Calculated properties

We ran DFT (r2SCAN) on Ag3Li3Sb2O8 in R3 (remark: doubtful) and found that its hole mass (harmonic mean over directions) is 3.838 m_e. We ran DFT (r2SCAN) on GaAgSe2O8 in C2/m (remark: doubtful) and found that its hole mass (harmonic mean over directions) is 4.382 m_e. When Cd4MgS5 in I-4 is calculated with DFT (PBEsol), the hole mass (harmonic mean over directions) is 0.369 m_e, the shear modulus (Hill average) is 17.62 GPa, the Young's modulus (Hill average) is 48.18 GPa, the elastic constant C11 is 79.34 GPa, the elastic constant C12 is 48.06 GPa and the elastic constant C13 is 53.98 GPa. When Mn2CaO8 in P-3m1 is calculated with optB88-vdW (remark: doubtful), the hole mass (harmonic mean over directions) is 2.684 m_e. When ScAl4P3Se3 in Pmm2 is calculated with SCAN+rVV10, the hole mass (harmonic mean over directions) is 0.835 m_e. When magnesite (MgCO3) in R-3c (+0.75% biaxial strain in the (0001) plane) is calculated with GLLB-SC, the hole mass (harmonic mean over directions) is 3.752 m_e. When Rb4BeP2 in R-3m is calculated with DFT-LDA, the hole mass (harmonic mean over directions) is 1.485 m_e. We ran vdW-DF3-opt2 on Mg4Te3S in P-43m (remark: doubtful) and found that its hole mass (harmonic mean over directions) is 0.617 m_e. We ran DFT (r2SCAN) on Al2GaSc3N6 in P-3m1 and found that its hole mass (harmonic mean over directions) is 0.668 m_e. We ran MS-B86bl on Pb4Te2Br3Cl in Cm and found that its hole mass (harmonic mean over directions) is 0.760 m_e. We ran rMS-RPBEl on CsKS2 in Imm2 and found that its hole mass (harmonic mean over directions) is 3.202 m_e. When Ca2NaSbO in P4/mmm is calculated with mBJ, the hole mass (harmonic mean over directions) is 0.245 m_e. When MgPbSrO2ICl in Cm is calculated with DFT (r2SCAN), the hole mass (harmonic mean over directions) is 1.096 m_e. When magnesium germanium nitride in R3m is calculated with r2SCAN+D3(BJ) (remark: doubtful), the hole mass (harmonic mean over directions) is 0.586 m_e. We ran optB88-vdW on H2InBr5 in P1 and found that its hole mass (harmonic mean over directions) is 1.182 m_e. When Bi2Cs2O5 in P1 is calculated with BEEF-vdW (remark: doubtful), the hole mass (harmonic mean over directions) is 2.544 m_e. We ran DFT (r2SCAN) on IrKTe2 in P63/mmc and found that its hole mass (harmonic mean over directions) is 0.714 m_e. When AuSrBaSb in F-43m is calculated with DFT (r2SCAN), the hole mass (harmonic mean over directions) is 0.212 m_e, the shear modulus (Hill average) is 19.32 GPa, the Young's modulus (Hill average) is 49.44 GPa, the elastic constant C11 is 76.90 GPa and the elastic constant C12 is 17.55 GPa. We ran hybrid DFT (HSE06) on NaAlHfO4 in I-4 (remark: doubtful) and found that its hole mass (harmonic mean over directions) is 3.630 m_e. When InPtNb in F-43m is calculated with SCAN (remark: doubtful), the hole mass (harmonic mean over directions) is 0.260 m_e. When BeMg6Se3Te4 in R3m is calculated with mBJ, the hole mass (harmonic mean over directions) is 0.663 m_e. When MoNiF6 in R-3 is calculated with r2SCAN+rVV10 (remark: doubtful), the hole mass (harmonic mean over directions) is 4.496 m_e. When Al4In2P5Sb in P3m1 is calculated with DFT (r2SCAN), the hole mass (harmonic mean over directions) is 0.292 m_e. When KIn2TaSe4 in I-42m is calculated with N12, the hole mass (harmonic mean over directions) is 0.503 m_e, the shear modulus (Hill average) is 8.06 GPa, the Young's modulus (Hill average) is 21.02 GPa, the elastic constant C11 is 50.20 GPa, the elastic constant C12 is 7.52 GPa and the elastic constant C13 is 7.06 GPa.